## HfTiO4 in Pc, -0.75% [001] uniaxial strain
r2SCAN results
average volume per atom: 10.6 Å³ per atom

## WSi3O8 in C2/m
PET-OMat-S (machine-learned potential) results
average volume per atom: 9.0 Å³ per atom

## HfVCN in P3m1
PBEsol results
average volume per atom: 10.1 Å³ per atom

## GaAlN2 in P3m1
PBEsol results
average volume per atom: 10.9 Å³ per atom